Computed values

Na$_{2}$CN$_{2}$ (C2/m) by DFT (r2SCAN) → pressure derivative of the band gap 153 meV/GPa, theoretical band-gap deformation potential dE_g/d ln V -6.89 eV, theoretical hydrostatic deformation potential of the lowest direct gap (dE/d ln V) -7.00 eV, bulk modulus B 45.1 GPa
WMo$_{3}$Te$_{4}$S$_{4}$ (P$\bar{6}$m2) by r2SCAN+rVV10 → W 5d PDOS per atom integrated over occupied states 4.8, tungsten 5d band centre (filled states only, Fermi level at zero) -4.26 eV, Mo 4d PDOS per atom integrated over occupied states 5.4, molybdenum 4d band centre (filled states only, Fermi level at zero) -2.88 eV, Te 5s PDOS per atom integrated over occupied states 1.8, tellurium 5s band centre (filled states only, Fermi level at zero) -11.42 eV